First-principles data

At the DFT-r2SCAN level, Sr2Cu2Zn3 (C2/m, no. 12) shows a nearest neighbours (Cu–Zn) of 2.50 Å and a nearest neighbours (Sr–Cu) of 3.05 Å.
According to DFT-r2SCAN, Ta6NbAl (Pm-3, no. 200) has a nearest neighbours (Ta–Ta) of 2.60 Å, a nearest neighbours (Ta–Al) of 2.92 Å and a nearest neighbours (Ta–Nb) of 2.92 Å.
At the DFT-r2SCAN level, MoPd6Au (P4/mmm, no. 123) shows a nearest neighbours (Mo–Pd) of 2.71 Å, a nearest neighbours (Pd–Pd) of 2.71 Å and a nearest neighbours (Pd–Au) of 2.78 Å.
At the r²SCAN+rVV10 level, Cs12O3Cl5 (P-62m) shows a nearest neighbours (Cs–O) of 2.74 Å and a nearest neighbours (Cs–Cl) of 3.42 Å.
At the DFT-r2SCAN level, BiCu2S3 (Fdd2) shows a nearest neighbours (Cu–S) of 2.28 Å and a nearest neighbours (Bi–S) of 2.60 Å.
At the r²SCAN+U level, TlBa2PuO6 (C2/m) shows a nearest neighbours (Pu–O) of 2.00 Å, a nearest neighbours (Tl–O) of 2.64 Å and a nearest neighbours (Ba–O) of 2.67 Å.
At the r²SCAN+rVV10 level, La3PI3 (I4132, no. 214) shows a nearest neighbours (La–P) of 2.91 Å and a nearest neighbours (La–I) of 3.28 Å.
At the DFT-r2SCAN level, Sr6PdAu2 (Pnnm, no. 58) shows a nearest neighbours (Sr–Pd) of 3.03 Å and a nearest neighbours (Sr–Au) of 3.12 Å.